DFT results

NiMnCr2O6 (R3, no. 146)
functional: r2SCAN+U
magnetic moment per atom: 0.7 Bohr magnetons per atom

AuInTe2 (I-42m, no. 121)
functional: r2SCAN+rVV10
calculated band gap: 1.4 eV

KMoO(PO4)Cl (P4/nmm)
functional: r2SCAN+U
mean atomic volume: 17 Å³ per atom

HfTiN2Cl2 (P21/m, no. 11)
functional: DD-r2SCANH with spin-orbit coupling
calculated band gap: 2.9 eV

Cs2LiMoF5 (P4/mmm, no. 123)
functional: r2SCAN+U
maximum local magnetic moment: 2.05 Bohr magnetons
saturation magnetisation μ_0M_s: 0.00 T
FM stabilisation energy against the most favourable competing order: -126 meV per magnetic atom

Li2BaTe2 (Pnma, no. 62)
functional: r2SCAN+rVV10
mean atomic volume: 29 Å³ per atom

2H-tungsten telluride (P63/mmc, no. 194)
functional: r2SCAN+rVV10
decomposition energy (negative if stable): 30 meV per atom

Mn(BF4)F2 (P-1)
functional: r2SCAN+U+rVV10
mean atomic volume: 12 Å³ per atom

Mg2P2O7·2H2O (Imm2, no. 44)
functional: DD-r2SCANH
offset of the lowest direct gap above the band gap computed with DD-r²SCANH: 0.17 eV

double perovskite Sr2ScOsO6
functional: r2SCAN meta-GGA
formation energy: -2.8 eV/atom

LuYO3 (R-3, no. 148)
functional: r2SCAN+U
formation energy: -3.9 eV/atom

BaCdAs (C2/m, no. 12)
functional: r2SCAN meta-GGA
calculated minimum direct band gap: 0.98 eV